Calculated properties

Calculations on Im-3m Nb(110) on F-43m ZnS(110) with r²SCAN+rVV10 yield a minimum atom–atom distance between film and substrate of 2.48 Å and an interfacial dipole of 0.502 eV.

Calculations on a Cu (111)/TiO₂ (110) [P4₂/mnm] stack, lattice match 4 with r²SCAN+rVV10 yield a minimum atom–atom distance between film and substrate of 2.03 Å and an interfacial dipole of -0.177 eV.

With r²SCAN+rVV10, we obtain for a LuPd (110)/SiO₂ (100) [P4₁2₁2] stack a minimum atom–atom distance between film and substrate of 2.11 Å.

With r²SCAN+rVV10, we obtain for I4/m Ti5Se4(110) on P21/c ZrO2(11-1) a minimum atom–atom distance between film and substrate of 1.89 Å and an interfacial dipole of 0.0461 eV.

With r²SCAN+rVV10, we obtain for a FeNi₃ (110)/RbMnF₃ (110) stack a minimum atom–atom distance between film and substrate of 1.92 Å and an interfacial dipole of -0.871 eV.

Calculations on a Pt (111)/Ca₃BN₃ (110) stack with r²SCAN+rVV10 yield a minimum atom–atom distance between film and substrate of 2.12 Å and an interfacial dipole of 3.08 eV.

With r²SCAN+rVV10, we obtain for a TiAl (110)/Sc₂Te₃ (001) stack a minimum atom–atom distance between film and substrate of 2.73 Å and an interfacial dipole of -0.352 eV.

Calculations on a NdPt₂ (110)/KHgF₃ (110) stack with r²SCAN+rVV10 yield a minimum atom–atom distance between film and substrate of 2.15 Å.